First-principles data

N on O's site in amorphous InGaZnO4 of low density (5.24 g/cm³), at an O site originally bonded to Zn at 1.99 Å, Zn at 2.00 Å, In at 2.05 Å, In at 2.16 Å, Fermi level at the conduction band minimum, against ½N2 and ½O2 | DD-PBE0 (remark: a learned potential made the glass; not checked against measurements, and a related check on crystals missed; one site in one model) | formation energy in charge state +1: 6.20 eV | formation energy in charge state -1: 3.31 eV
α-cristobalite SiO2(101) with 4.9 single silanols per nm², Hf atom (in Cl2HHfO; bonded to O and 2 Cl, and to 2 O of the surface) of the adsorbed product of the step O-HfCl3* + H2O → O-HfCl2(OH)* + HCl (earlier: HfCl4 binds at O-H and loses Cl as HCl), coverage 0.61 per nm² | PBEsol ΔSCF on r2SCAN+rVV10 geometries (remark: not checked against measurements; the product may have lower forms; less sure for a transition metal in a compound) | Hf 4f7/2 binding energy shift relative to Hf bonded to 4 Cl in gas-phase HfCl4: -0.97 eV